DFT results

compound & case & functional & remark & interaction potential at an internuclear distance of 2.2 Å [eV] & interaction potential at an internuclear distance of 2.4 Å [eV] & interaction potential at an internuclear distance of 2.6 Å [eV] & interaction potential at an internuclear distance of 2.8 Å [eV] & interaction potential at an internuclear distance of 3 Å [eV] & interaction potential at an internuclear distance of 3.25 Å [eV] \\
\hline
an isolated pair of neutral Ca and Hg atoms & lowest electronic state found, relative to the separate atoms & scalar-relativistic ωB97M-V & not checked against measurements & 3.147 & 1.693 & 0.875 & 0.420 & 0.171 & 0.016 \\